First-principles data

Task: estimate the DD-PBE0 on HSE06 geometries result for the B(i) defect in monoclinic HfO2 (charge 0, spin 1/2, about C1 symmetry, nucleus: Hf with 7 O at 2.06 to 2.36 Å and 1 B at 2.39 Å, 2.39 Å from the atom with the most spin) (remark: hardly checked against measurements for such a metal; this charge is never the stable one; the orbital term is left out, and may be large; the isotropic part lacks core polarization).
Answer: isotropic hyperfine coupling constant of ¹⁷⁷Hf -24.2 MHz and dipolar ¹⁷⁷Hf hyperfine coupling constant T (A∥ = a_iso + 2T) -0.86 MHz